La2Zr2O5Te2 (I4/mmm) was studied in MS0, where its hole effective mass mh* harmonically averaged over directions equals 0.506 m_e.
ordered Ga0.5Al0.5Sb (Pmm2) was studied in AM05, where its hole effective mass mh* harmonically averaged over directions equals 0.103 m_e.
KLaSeTe (R3m) was studied in WC, where its hole effective mass mh* harmonically averaged over directions equals 0.569 m_e.
Sc2O2Se (P-3m1) was studied in GGA-PBEsol, where its hole effective mass mh* harmonically averaged over directions equals 0.450 m_e, its Hill-averaged shear modulus GH equals 75.11 GPa, its VRH Young's modulus equals 190.7 GPa, its c11 equals 225.0 GPa and its c12 equals 96.42 GPa.
Within r2SCAN+D3(BJ)-ATM, K2CaHfS4 (potassium calcium hafnium sulfide) (P2/m) is found to have a hole effective mass mh* harmonically averaged over directions of 0.597 m_e.
Within r²SCAN, K2NbSbO6 (Fm-3m) (remark: doubtful) is found to have a hole effective mass mh* harmonically averaged over directions of 1.363 m_e.
GdOH (P4/nmm) was studied in PBEsol+SOC (remark: doubtful), where its hole effective mass mh* harmonically averaged over directions equals 0.841 m_e.
Within GGA-PBEsol, ordered Mg0.25Cd0.25Zn0.5S0.75Se0.25 (Cm) is found to have a hole effective mass mh* harmonically averaged over directions of 0.401 m_e, a Hill-averaged shear modulus GH of 22.94 GPa, a VRH Young's modulus of 61.58 GPa, a max. Γ phonon freq. (computed cell) of 346.7 cm⁻¹, an energy relative to the composition-weighted average of Cd2Zn2S3Se and Mg2Zn2S3Se in their Cmm2 forms of -0.407 meV atom⁻¹ and a Poisson's ratio from the Hill-averaged bulk and shear moduli of 0.342.
PbHg2ZnTe4 (lead mercury zinc telluride) (R3m) was studied in WC, where its hole effective mass mh* harmonically averaged over directions equals 0.442 m_e.
ordered Ga0.4Al0.6P0.2As0.8 (R3m) was studied in WC, where its hole effective mass mh* harmonically averaged over directions equals 0.187 m_e.
Within GGA-PBEsol, CdIn2S4 (cadmium indium sulfide) (I-4) is found to have a hole effective mass mh* harmonically averaged over directions of 0.399 m_e, a Hill-averaged shear modulus GH of 16.08 GPa, a VRH Young's modulus of 40.95 GPa, a c11 of 40.52 GPa, a c12 of 23.64 GPa and a c13 of 24.71 GPa. Experiment gives CdIn2S4 (Fd-3m) a hole mass of 0.3 m_e.
Hg3Zn3Se4Te2 (Cm) was studied in r²SCAN, where its hole effective mass mh* harmonically averaged over directions equals 0.113 m_e.
Within r²SCAN, ordered Ga0.5Al0.5As0.5Sb0.5 (P3m1) is found to have a hole effective mass mh* harmonically averaged over directions of 0.166 m_e, a Hill-averaged shear modulus GH of 38.40 GPa, a VRH Young's modulus of 95.72 GPa, a c11 of 120.2 GPa and a c12 of 40.22 GPa.
Cu2ZnHfSe4 (copper zinc hafnium selenide) (I-4) was studied in GGA-PBEsol, where its hole effective mass mh* harmonically averaged over directions equals 0.639 m_e, its Hill-averaged shear modulus GH equals 15.95 GPa, its VRH Young's modulus equals 44.49 GPa, its c11 equals 85.01 GPa and its c12 equals 61.75 GPa.
Within GGA-PBEsol, ordered Li3Sb0.75As0.25 (Pm-3m) is found to have a hole effective mass mh* harmonically averaged over directions of 0.288 m_e, a Hill-averaged shear modulus GH of 29.55 GPa, a VRH Young's modulus of 69.40 GPa, a max. Γ phonon freq. (computed cell) of 419.6 cm⁻¹, an energy relative to the composition-weighted average of Li3Sb and Li3As in their Fm-3m forms of 7.053 meV atom⁻¹ and a Poisson's ratio from the Hill-averaged bulk and shear moduli of 0.174.
Within HSE06+D3(BJ), As4Se3SCl4 (Cm) is found to have a hole effective mass mh* harmonically averaged over directions of 1.480 m_e, a max. Γ phonon freq. (computed cell) of 358.8 cm⁻¹ and an energy relative to the composition-weighted average of AsSCl and AsSeCl in their P21/m forms of -1.776 meV atom⁻¹.
Cd3Al2GaSb3Te3 (Cm) was studied in MVS, where its hole effective mass mh* harmonically averaged over directions equals 0.249 m_e.
LuNbO4 (lutetium niobium oxide) (Cmcm) was studied in optB86b-vdW (remark: doubtful), where its hole effective mass mh* harmonically averaged over directions equals 2.154 m_e.
Within LDA, NaIn2Cl3 (sodium indium chloride) (Immm) is found to have a hole effective mass mh* harmonically averaged over directions of 0.626 m_e.
Within r2SCAN-L, B2NP (I-42d) is found to have a hole effective mass mh* harmonically averaged over directions of 0.844 m_e.
Zn2AsN3 (Cmc2_1) was studied in rev-vdW-DF2, where its hole effective mass mh* harmonically averaged over directions equals 0.898 m_e.
Within r2SCAN+rVV10, Cs2ThBr5I (I4mm) (remark: doubtful) is found to have a hole effective mass mh* harmonically averaged over directions of 1.272 m_e.
CsRb2Au3Bi2 (R-3m) was studied in SCAN, where its hole effective mass mh* harmonically averaged over directions equals 0.359 m_e.
Within GGA-PBEsol, BaMgLi2V2O8 (P-3) (remark: doubtful) is found to have a hole effective mass mh* harmonically averaged over directions of 2.955 m_e.